Formula & Symmetry & Method & Result \\
\hline
Ca2MnIr3Si4 & P-4m2 & r2SCAN + spin-orbit coupling & orbital moment μ$_L$ of Ca for spins parallel to the c axis -0.003 μ_B; orbital moment μ$_L$ of Mn for spins parallel to the c axis 0.042 μ_B; Ca orbital moment for magnetization along the a axis 0.000 μ_B \\
V2Fe3Pt4 & C2/m & r2SCAN + spin-orbit coupling & μ$_{orb}$ of V (spins ∥ [1 0 0.93]) 0.005 μ_B; orbital moment μ$_L$ of V for b-axis magnetisation -0.009 μ_B \\
LaCr$_4$C$_4$ & I4/m, tetragonal & r2SCAN + spin-orbit coupling & μ$_{orb}$ of Cr (spins ∥ [0.86 1 0]) 0.001 μ_B \\
Sc$_3$MnRh$_4$ & P4/mmm, tetragonal & r2SCAN + spin-orbit coupling & orbital moment μ$_L$ of Mn for spins parallel to the c axis 0.013 μ_B; Mn orbital moment for magnetization along the a axis 0.013 μ_B \\
CrTi$_2$Se$_4$ & C2/m, monoclinic & r2SCAN + spin-orbit coupling & μ$_{orb}$ of Cr (spins ∥ [1 0 0.09]) -0.002 μ_B; μ$_{orb}$ of Ti (spins ∥ [1 0 0.09]) -0.022 μ_B; μ$_{orb}$ of Cr (spins ∥ [0.19 0 1]) 0.000 μ_B; μ$_{orb}$ of Ti (spins ∥ [0.19 0 1]) -0.019 μ_B \\
Ni6PdPt5 & Immm & r2SCAN + spin-orbit coupling & orbital moment μ$_L$ of Pd for b-axis magnetisation 0.004 μ_B; Pd orbital moment for magnetization along the a axis 0.026 μ_B \\
LaMn$_3$Ge$_2$ & P6$_3$/mmc, hexagonal & r2SCAN + spin-orbit coupling & orbital moment μ$_L$ of La for spins parallel to the c axis -0.011 μ_B; La orbital moment for magnetization along the a axis -0.004 μ_B \\
LaNi$_4$Rh & Cmmm, orthorhombic & r2SCAN + spin-orbit coupling & orbital moment μ$_L$ of La for spins parallel to the c axis -0.007 μ_B; orbital moment μ$_L$ of Rh for spins parallel to the c axis 0.032 μ_B; La orbital moment for magnetization along the a axis -0.007 μ_B; Rh orbital moment for magnetization along the a axis 0.032 μ_B \\
Ti2Co3In & P-3m1 & r2SCAN + spin-orbit coupling & orbital moment μ$_L$ of In for spins parallel to the c axis 0.003 μ_B; In orbital moment for magnetization along the a axis 0.003 μ_B \\
Hf$_2$MnZn$_6$ & P$\bar{3}$m1, trigonal & r2SCAN + spin-orbit coupling & μ$_{orb}$ of Hf (spins ∥ [−0.08 −0.17 1]) -0.012 μ_B; μ$_{orb}$ of Mn (spins ∥ [−0.08 −0.17 1]) 0.004 μ_B; Mn orbital moment for magnetization along the a axis -0.003 μ_B \\
FeCo$_7$ & P4/mmm, tetragonal & r2SCAN + spin-orbit coupling & orbital moment μ$_L$ of Fe for spins parallel to the c axis 0.054 μ_B; Fe orbital moment for magnetization along the a axis 0.058 μ_B \\
KCaVBr$_6$ & C2/c, monoclinic & r2SCAN + spin-orbit coupling & orbital moment μ$_L$ of V for b-axis magnetisation -0.030 μ_B; μ$_{orb}$ of V (spins ∥ [−0.58 0 1]) -0.032 μ_B \\